Computed values

* a-SiO2 (4.1 OH/nm²), reaction O-[C3H9Si]* + MoO2Cl2 → O-MoO2Cl* + [C3H9Si]Cl at a full inhibitor layer of (diethylamino)trimethylsilane (bound by SiMe3(NEt2) + H* → SiC3H9* + C4H11N; 2.8 per nm²), less one molecule per cell,, 1.45 nm² supercell, gas pressure 10 Pa: transition-state theory on optB88-vdW//r²SCAN+rVV10 (remark: not checked against measurements; one patch of a glass that a learned potential made; the slab has a lower form; with estimated vibrations) log10[k(400 °C)/s⁻¹] for the adsorbed precursor state reacting 1.5